We ran r²SCAN on cubic RuNiSi [F-43m, No. 216] and found that its incompressibility is 210 GPa.